Simulation summary

tetragonal RhPdPt6 (space group P4/mmm, tetragonal) by DFT-r2SCAN → mean interband ε2 from 800 to 2500 nm 72
Zn2GeTe4 (space group I-42m) by r2SCAN+rVV10 → distance to the next valence band 0.00 eV